{"compound": "PbSSnTe", "space_group": "C2/m", "method": "DFT (LDA)", "remark": "doubtful: the gap is so narrow that the bands may be crossed or inverted", "theoretical band-gap energy [eV]": 0.10}
{"compound": "Br2I4Sn3", "space_group": "P-3m1", "system": "Se incorporated on the Br sublattice, doped with 25% selenium", "method": "rVV10", "remark": "doubtful: the moment doesn't fit the electron count, so bands are partly filled on this k-mesh", "total magnetic moment per cell [Bohr magnetons]": 0.520, "largest single-site spin moment (m_max) [Bohr magnetons]": 0.228}
{"compound": "AuFePt2(110)", "space_group": "P4/mmm", "system": "slab thickness = 7.8 Å", "method": "DFT (r2SCAN)", "surface energy [J/m^2]": 1.80}
{"compound": "CuGaHg2Te4", "space_group": "I-4", "system": "Mg incorporated on the Cu sublattice, sublattice concentration 1/5", "method": "DFT (LDA)", "remark": "doubtful", "substitution energy [eV]": -0.87}
{"compound": "Ag5Pt6(100)", "space_group": "C2/m", "system": "slab thickness = 14.7 Å", "method": "hybrid DFT (HSE06)", "theoretical band-gap energy [eV]": 0.00}
{"compound": "BrCs2Hg(001)", "space_group": "Cmcm", "system": "slab thickness = 10.3 Å", "method": "DFT (r2SCAN)", "work function φ [eV]": 1.70}
{"compound": "Al3Pd", "space_group": "P21/m", "system": "Zn incorporated on the Al sublattice (3-fold site), sublattice concentration 1/36", "method": "vdW-DF2", "density of states within about 0.4 eV of the Fermi energy [states/eV per atom]": 0.265}
{"compound": "AgBGeO4", "space_group": "I-4", "system": "neutral Ag vacancy defect, 28-atom host supercell, chemical potentials taken from the elemental phases", "method": "vdW-DF2", "remark": "doubtful: it includes the strain energy of another functional's geometry", "formation energy E_f [eV]": 0.58}
{"compound": "ordered Ba0.75Sr0.25O", "space_group": "Amm2", "method": "hybrid DFT (HSE06)", "remark": "doubtful: two programs disagree under PBEsol", "volume per atom [Å3/atom]": 26.0}
{"compound": "MnSbTi(100)", "space_group": "P4/nmm", "system": "slab thickness = 6.1 Å", "method": "DFT-PBEsol", "remark": "doubtful", "work function φ [eV]": 4.03}
{"compound": "Al3Au2NiSc2Zr(010)", "space_group": "Amm2", "system": "slab thickness = 18.7 Å", "method": "hybrid DFT (HSE06)", "work function φ [eV]": 3.85}
{"compound": "In2NSc6", "space_group": "Fm-3m", "method": "PET-MAD-S 1.6 (machine-learned potential)", "remark": "without LO-TO splitting", "highest optical phonon frequency at Γ [cm⁻¹]": 465}